r2SCAN predicts that a Ca-on-Ta substitution in hexagonal Ta₂AlC (tantalum aluminum carbide) in P6₃/mmc (remark: not checked against measurements) has a dissolution energy of Ca with elemental bulk Ca and Ta as reference states of 1.98 eV.

r2SCAN predicts that a C interstitial defect in hexagonal niobium nitride (NbN) in P6̄m2 (lowest-energy site, kick-out configuration with C on the N site, C coordinated by 1 N, host N displaced from lattice sites, C referenced to diamond) (remark: not checked against measurements) has a solution energy E_sol excluding zero-point energy of 5.19 eV.

r2SCAN predicts that a Ge-on-Al substitution in cubic intermetallic ScAl in Pm3̄m (rich limits from the elemental reference phases or the onset of spontaneous vacancy formation, neglecting secondary compound phases) (remark: not checked against measurements) has a solution energy of Ge under Sc-rich conditions, relative to bulk Ge of -1.06 eV and a solution energy of Ge under Al-rich conditions, relative to bulk Ge of -0.07 eV.

optB86b-vdW on r2SCAN geometries predicts that a Sn-on-Al substitution in tetragonal intermetallic Ru₂Al₃ in I4/mmm (lowest of the nonequivalent sites, elemental-reference or zero-vacancy-energy bounds for the rich limits, equilibrium with other compounds disregarded) (remark: not checked against measurements) has a solution energy of Sn under Ru-rich conditions, relative to bulk Sn of 0.06 eV and a solution energy of Sn under Al-rich conditions, relative to bulk Sn of 1.17 eV.